Computed values

PBEsol gives rhombohedral GePb4S2Se3 (R3m, no. 160) a formation energy per atom of -0.46 eV per atom.